Calculated properties

Within r2SCAN+U shifted to the HSE06 gap, ZnCrF5 in P21/c, #14 is found to have an onset of direct absorption at 1 per μm of 5.18 eV, a computed onset above band gap of 0.26 eV, an onset of direct absorption at 10 per μm of 7.49 eV, a direct absorption at 589 nm of 0.00 per μm and an efficiency of an ideal solar cell 0.5 μm thick by direct absorption of 0.0 %.
NaGa3O2F6 in P-3m1, #164 was studied in r2SCAN shifted to the HSE06 gap, where its onset of direct absorption at 1 per μm equals 6.82 eV, its computed onset above band gap equals 0.55 eV, its onset of direct absorption at 10 per μm equals 7.81 eV, its direct absorption at 589 nm equals 0.00 per μm and its efficiency of an ideal solar cell 0.5 μm thick by direct absorption equals 0.0 %.